Calculations on the reaction B-N + HF → B-F + H-N of one molecule with one B-N bond in amorphous SiBCN with 8% H (modelled as Si28B24N54C8H10) (at one 1.51 Å bond picked as typical, with the attacked B bonded to 2 N and 1 C, and the leaving N to 1 B and 2 Si at angles of 124° and 140° to the bond, at the transition state) with r²SCAN+rVV10 (remark: the glass is a bond-switching model; the attacked bond doesn't fully break) yield a Bader charge of the attacked B of 2.18 e, a Bader charge of the leaving N of -2.16 e, a Bader charge of the molecule's F of -0.77 e and a Bader charge of the transferred H of 0.62 e.